Computed values

According to hybrid DFT (HSE06), RhPd3Ti4La2 (space group #38) has a cell volume per atom of 20.5 Å^3/atom.